Simulation summary

HfTi6N7 (space group P-1), neutral Hf-on-Ti antisite (site 2 of 3), 28-atom cell
functional: DFT (PBE)
DOS near E<sub>F</sub> (about ±0.4 eV): 0.399 states/eV per atom

trigonal ordered Sn<sub>0.25</sub>Ge<sub>0.75</sub> (space group No. 156)
functional: r2SCAN+rVV10
remark: doubtful
DOS near E<sub>F</sub> (about ±0.4 eV): 0.119 states/eV per atom

rhombohedral ordered Hf<sub>0.5</sub>Zr<sub>0.5</sub>C (space group No. 166), neutral Zr on the Hf site, 32-atom supercell under +1% (0001) biaxial strain ({111} of the parent cubic lattice)
functional: r2SCAN meta-GGA
DOS near E<sub>F</sub> (about ±0.4 eV): 0.135 states/eV per atom

hexagonal WSiC<sub>2</sub> (space group No. 186)
functional: rSCAN
DOS near E<sub>F</sub> (about ±0.4 eV): 0.361 states/eV per atom

TiWN (space group P3m1)
functional: DFT (PBEsol)
DOS near E<sub>F</sub> (about ±0.4 eV): 0.422 states/eV per atom

cubic ordered SnAs<sub>0.75</sub>P<sub>0.25</sub> (space group No. 221), Se atom occupying a P lattice site, 1-in-4 replacement
functional: DFT (PBE)
DOS near E<sub>F</sub> (about ±0.4 eV): 0.374 states/eV per atom

ZrAl3-type Pd3Tl (space group I4/mmm)
functional: DFT (PBE)
DOS near E<sub>F</sub> (about ±0.4 eV): 0.436 states/eV per atom

rock-salt lanthanum monotelluride (space group No. 225), Hf atom occupying a La lattice site, 1-in-16 replacement
functional: r2SCAN meta-GGA
DOS near E<sub>F</sub> (about ±0.4 eV): 0.709 states/eV per atom